| Crystal | Symmetry | lab value | Theory | Result |
|---|---|---|---|---|
| TiOsSi | Ima2 | - | r²SCAN | reflectance (λ = 450 nm) 55 %; reflectance (λ = 550 nm) 54 %; reflectance (λ = 633 nm) 54 %; reflectance (λ = 650 nm) 53 % |
| La5Ir3Ga2 | I213 | - | r²SCAN | elastic shear modulus 21.6 GPa; E 59.3 GPa; Poisson coefficient 0.37; density 9.44 g/cc; bulk modulus of elasticity 78.2 GPa; universal elastic anisotropy index 0.12 |
| Ni₇SnP₂ | I4/mmm | - | r²SCAN | electron occupation of the 3p subshell per phosphorus atom 3.9; normalized first moment of the occupied P 3p projected density of states about EF -5.81 eV |
| Sc₂OBr₃ | C2/m | - | r²SCAN+rVV10 | mean Bader atomic volume of scandium 10.9 Å³; mean Bader atomic volume of oxygen 12.6 Å³; mean Bader atomic volume of bromine 36.1 Å³ |
| Mn2GaC MAX phase | P63/mmc | density = 6.96 g/cm³ (theoretical density from lattice parameters) | r²SCAN | elastic shear modulus 97.0 GPa; E 243 GPa; Poisson coefficient 0.25; density 7.05 g/cc; bulk modulus of elasticity 164 GPa; universal elastic anisotropy index 0.06 |
| C₉H₂₁CuIN₃ | P1̄ | - | r²SCAN+rVV10 shifted to the HSE06 gap | direct absorption onset at α = 1 μm⁻¹ 4.74 eV; calculated onset–gap separation (E_onset − E_gap) 0.54 eV; direct absorption onset at α = 10 μm⁻¹ 4.85 eV; α_dir(589 nm) 0.00 per μm; ideal solar cell efficiency η (thickness L = 0.5 μm, direct absorption) 0.0 % |
| La₆As₅F | C2/m | - | r²SCAN+rVV10 | ε2 at 3 eV excluding the intraband (Drude) term 6.7; ε2 at 5 eV excluding the intraband (Drude) term 6.7 |
| Lu₃Y₁₃O₂₄ | P1 | - | r²SCAN | dNN(Lu–O) 2.21 Å; dNN(Y–O) 2.23 Å |